| compound | space group | system | functional | work function Φ [eV] |
|---|---|---|---|---|
| LaMg11Ag | C2/m | (001) surface, ending in LaMg2 over 2 Mg | DFT-r2SCAN | 3.30 |
| Ru4Si3 | Pnma | (100) surface plane, outermost layer Ru (out of Ru3Si), subsurface Ru (out of Ru3Si), Si, half a layer of Ru2Si2, Ru2Si (out of Ru3Si), Ru2Si (out of Ru3Si) and Si | DFT-r2SCAN | 4.51 |
| GaCo3 | Fm-3m | (111) surface plane, outermost layer Co, subsurface Co and Co | DFT-r2SCAN | 4.43 |
| La3Ga5TaO14 | P321 | (11-21) surface, ending in half a plane of O over O | DFT-r2SCAN | 4.13 |
| Al3Cu3Zr2Sc | Amm2 | (011) surface plane, outermost layer Al, subsurface Cu and Sc | DFT-r2SCAN | 4.41 |
| WNiLa3O6S3 | P6_3/m | (10-10) surface plane, outermost layer 2 O, subsurface La | DFT-r2SCAN | 4.52 |
| Ag2Zn2F7 | Fd-3m | (110) surface, ending in half a plane of AgZn over 2 F | DFT-r2SCAN | 6.68 |
| Al2Co3B2 | Cmmm | (061) surface plane, outermost layer B, subsurface Co | DFT-r2SCAN | 4.81 |
| Mg6Sc2Y | P6/mmm | (11-20) surface plane, outermost layer 3 Mg, subsurface YSc2 | DFT-r2SCAN | 3.88 |
| Al3AuFe2 | P4/mmm | (100) surface plane, outermost layer Fe2Au, subsurface 3 Al | DFT-r2SCAN | 4.45 |
| Y3As2Te | P-3m1 | (0001) surface plane, outermost layer half a layer of Te, subsurface Y | r2SCAN+rVV10 | 4.47 |
| ZrTi3Sb4 | R3 | (11-20) surface, ending in Sb over ZrSb | DFT-r2SCAN | 4.45 |
| FeNb2B2 | P4/mbm | (100) surface plane, outermost layer Fe, subsurface B | DFT-r2SCAN | 4.31 |
| W5Ti2 | R-3m | (10-11) surface plane, outermost layer Ti, subsurface W | DFT-r2SCAN | 3.82 |
| Cu4Si | I4/m | (110) surface plane, outermost layer half a layer of Si, subsurface Cu | DFT-r2SCAN | 4.80 |
| Y2NS | R-3m | (10-11) surface, ending in half a plane of N over Y | DFT-r2SCAN | 3.04 |
| Y2Ni2Ga | Immm | (011) surface, ending in Y over Ni | DFT-r2SCAN | 2.90 |
| Pt3Al | I4/mcm | (001) surface, ending in 2 Pt over PtAl | DFT-r2SCAN | 5.14 |
| AlFe3Sc2 | P6_3/mmc | (0001) surface plane, outermost layer Sc, subsurface 3 Fe | DFT-r2SCAN | 2.72 |
| SrIn4 | I4/mmm | (112) surface, ending in In over SrIn2 | DFT-r2SCAN | 3.75 |
| ScMgGa2 | P4/mmm | (001) surface, ending in 2 Ga over ScMg | DFT-r2SCAN | 4.39 |
| AgHf | P4/nmm | (101) surface plane, outermost layer Ag, subsurface Ag | DFT-r2SCAN | 3.99 |
| V15TiO24 | P1 | (010) surface plane, outermost layer 2 O, subsurface 2 V, 2 O and TiV | DFT-r2SCAN | 4.01 |
| clathrate-I Na4Si23 | - | (110) surface plane, outermost layer Si (out of NaSi), subsurface Si | DFT-r2SCAN | 4.05 |
| Ru2Si | Pnma | (210) surface plane, outermost layer Ru, subsurface Si, Ru and Ru | DFT-r2SCAN | 4.87 |
| rock-salt SnSb | Fm-3m | (111) surface plane, outermost layer half a layer of Sn, subsurface Sb | r2SCAN+rVV10 | 4.45 |
| WAl12 | Im-3 | (110) surface, ending in 2 Al over 2 Al and 2 Al | DFT-r2SCAN | 4.68 |
| Y6S5 | C2/m | (001) surface, ending in half a plane of S over 3 Y | DFT-r2SCAN | 4.19 |
| CuZr4Si4 | C2/m | (010) surface plane, outermost layer CuZr4Si4, subsurface CuZr4Si4 | DFT-r2SCAN | 3.95 |
| Ta5B2P | I4/mcm | (001) surface, ending in P over 2 Ta | DFT-r2SCAN | 4.47 |
| Ti4MgN5 | Immm | (001) surface plane, outermost layer half a layer of MgN, subsurface TiN | DFT-r2SCAN | 2.71 |
| Ag2TeSe3 | Cc | (100) surface, ending in Ag2TeSe3 over Ag2TeSe3 | r2SCAN+rVV10 | 4.96 |